Computed values

bare β-Ga$_2$O$_3$ (010) surface, surface Ga atom (bonded to 3 O, and to Mo of the adsorbate; level with the adsorbate-free surface's top heavy atom) beside intact adsorbed Mo(CO)6, adsorbed at an areal density of 0.73/nm² by r2SCAN+rVV10 (remark: the surface is metastable, as it has a lower form) → d$_{min}$(Ga–O) 1.80 Å, largest bonded Ga–O distance 1.98 Å, Ga–Mo(ads) bond length 2.73 Å